compound & symmetry & system & method & result \\
\hline
In3Al2BAs6 & P3m1 & - & MACE-MPA-0 (machine-learned potential) & lowest optical phonon at the zone centre (negative if imaginary) 28.30 cm⁻¹ \\
orthorhombic Pt$_{5}$PdB$_{2}$ & #71 & - & PBEsol & density of states within about 0.2 eV of the Fermi level 0.523 states/eV per atom; shear modulus (Hill average) 64.54 GPa; Young's modulus (Hill average) 178.5 GPa; Poisson's ratio (Hill average) 0.383; longitudinal speed of sound in a polycrystal 4.438 km/s; transverse speed of sound in a polycrystal 1.933 km/s \\
trigonal Cr$_{2}$SbTe$_{6}$ & #162 & - & HSEsol & calculated band gap 0.00 eV \\
Ba2LaIrO6 & C2/m & -0.5% biaxial strain in the (001) plane & r²SCAN & magnetic moment 0.20 μB/atom \\
rhombohedral CdPb$_{3}$Se$_{2}$Te$_{2}$ & #166 & +1.5% isotropic strain within the (11-20) plane & PET-MAD-S 1.6 (machine-learned potential) & energy relative to the unstrained cell 2.369 meV/atom; mean in-plane stress, positive in tension 0.814 GPa \\
monoclinic NiCe$_{2}$Ge & #11 & - & PBEsol & volume 21.0 Å³/atom \\
rhombohedral Nb$_{4}$Hf$_{3}$N$_{7}$ & #166 & under an applied pressure of 6 GPa & PBEsol & volume 10.6 Å³/atom \\
rhombohedral HgSbP & #160 & - & PBEsol & elastic constant C44 4.34 GPa; Poisson's ratio (Hill average) 0.361; longitudinal speed of sound in a polycrystal 2.187 km/s; transverse speed of sound in a polycrystal 1.021 km/s; elastic Debye temperature 117.6 K \\
trigonal Pt$_{3}$Ta$_{2}$S$_{6}$Se$_{4}$ & #156 & - & rev-vdW-DF2 & formation energy -0.63 eV/atom \\
cubic Al$_{4}$CuZnO$_{8}$ & #216 & - & PBEsol+U & density of states within about 0.4 eV of the Fermi level 0.208 states/eV per atom; spin polarisation near the Fermi level -95.23 %; largest spin moment on one atom 0.546 μB \\
L12-ordered Ni$_{3}$Co & - & - & r²SCAN & spin polarisation near the Fermi level -77.32 % \\
rhombohedral Sn$_{4}$Ni$_{2}$Pt & #166 & - & SevenNet-l3i5 (machine-learned potential) & bulk modulus 100 GPa \\